Calculated properties

When a vacancy on the C sublattice in α-Mg$_{2}$C$_{3}$ (4g (0.21, 0.88, 0)) is calculated with DD-RSH-CAM, the trap level E$_{t}$ − E$_{v}$ (+1/+2) is 1.08 eV, the trap depth E$_{c}$ − E$_{t}$ (+1/+2) is 1.88 eV, the trap level E$_{t}$ − E$_{v}$ (0/+1) is 1.33 eV, the trap depth E$_{c}$ − E$_{t}$ (0/+1) is 1.63 eV, the trap level E$_{t}$ − E$_{v}$ (-1/0) is 2.89 eV and the trap depth E$_{c}$ − E$_{t}$ (-1/0) is 0.07 eV.
When the (101) UFeSi surface (Pnma) (terminated by U over USi) is calculated with r2SCAN, the work function φ is 2.80 eV.
When a neutral vacancy on the Pt sublattice in orthorhombic Pt$_{3}$Si (Wyckoff 8d, x = 0.18, y = 0.05, z = 0.69, platinum-rich growth) is calculated with r2SCAN, the defect formation energy (no ionic relaxation) is 1.12 eV and the change in total magnetic moment is 0.0 Bohr magnetons.
When Zn substituting for Cu in Cu$_{2}$MgSnTe$_{4}$ (I$\bar{4}$) (at (0, 0, 0), Wyckoff 2a) is calculated with r²SCAN+rVV10 with HSE06 band edges, the trap level E$_{t}$ − E$_{v}$ (0/+1) is 0.69 eV and the trap depth E$_{c}$ − E$_{t}$ (0/+1) is 0.02 eV.
We ran r2SCAN on the (110) La$_{6}$Mg$_{23}$C surface (Fm$\bar{3}$m) (terminated by La$_{2}$Mg$_{11}$C over 2 Mg and, on the other side, terminated by 2 Mg over 2 La) and found that its γ$_{avg}$ is 0.87 J m-2 and its directionally averaged mean tensile surface stress f is 0.4 N/m.
We ran r2SCAN on the (10-10) surface of Fe7C3 (P63mc) (ending in Fe over 2 Fe) and found that its Fe surface-atom displacement along the outward normal, referenced to the slab center is -0.08 Å.
We ran r²SCAN+rVV10 on electron self-trapping in CdBeTe$_{2}$ (I$\bar{4}$2d) (remark: no self-trapped carrier was found) and found that its self-trapping energy is 0.00 eV.
We ran r2SCAN on a self-trapped electron in Ag2HgGeS4 (I-42m) (remark: no self-trapped carrier was found) and found that its self-trapping energy is 0.00 eV.
We ran r2SCAN on a self-trapped hole in Ge5Si11 (P1) (remark: no self-trapped carrier was found) and found that its self-trapping energy is 0.00 eV.
When O substituting for As neighboring Mg substituting for Ga in zinc-blende GaAs (F$\bar{4}$3m) is calculated with r2SCAN, the ΔE relative to the closest pair (lowest found, q = 0, d = 4.7 Å) is 1.10 eV.
When a vacancy on the Mg sublattice in ordered Mg$_{0.25}$Cd$_{0.75}$Se (P$\bar{4}$3m) is calculated with r²SCAN+rVV10 with HSE06 band edges, the zero-phonon energy for electron capture at a centre of charge -1 is 0.83 eV, the Franck-Condon shift d$_{FC}$ for capture of an electron by a center of charge -1 is 0.61 eV, the average vibrational quantum for electron capture by a centre of charge -1 is 13 meV, the Huang–Rhys factor (lower bound) for electron capture in the -1 charge state is 48.5 and the classical electron capture barrier for charge state -1 is 0.02 eV.
When the C16H15CdClN2O2S(10-1) surface (P-1) (H termination above H (out of CH2), S, C, a half layer of C, H, CH (out of CH2), CH and C) is calculated with r²SCAN+rVV10, the tensile surface stress τ averaged over in-plane directions is 0.1 N/m.